When B35 FeGe (+1.5% biaxial strain parallel to (101̄0)) is calculated with DFT-r2SCAN, the magnetization M is 1.14 μB/atom. As measured, unstrained FeGe (B20, P213) has a saturation moment per atom of 0.5 μB (bulk, field-saturated helimagnet).